Sc₄Ni₃In (space group No. 12) / DFT-r2SCAN / calculated density: 5.657 g/cm³ / ⟨dNN⟩: 2.703 Å / average distance from In to its 14 nearest neighbors: 3.041 Å
PtAuCuIn (space group No. 119) / r2SCAN+SOC / calculated energy gap: 0.00 eV
WMo (space group No. 38), (010) facet, 8.9 Å thick film / r2SCAN+SOC / electron work function: 4.80 eV
La₂FeCoSn₂N₂ (space group No. 115) / DFT-HSE06 / magnetic moment per atom: 0.49 μB/atom
CdHgV₂O₆ (space group No. 1) / r2SCAN+D3(BJ) (remark: doubtful: the cell and its end members may not have kept one structure) / energy relative to the composition-weighted average of HgVO₃ and CdVO₃ in their P1̄ forms: -38.47 meV per atom
PdNiGe (space group No. 129), Sn incorporated on the Ge sublattice, 1 in every 8 substituted / DFT-PBEsol / substitution energy: 0.63 eV
Ca2PtPd (space group Fm-3m), (110) surface, 9.7 Å film / optB88-vdW (remark: doubtful) / D(E) averaged from about 0.2 eV below to about 0.2 eV above EF: 0.345 states/eV per atom
SrSnO₃ (space group No. 20), neutral O monovacancy (site 2 of 4), 40-atom cell, chemical potentials of the pure elements / DFT-HSE06 / defect formation enthalpy ΔHf: 4.09 eV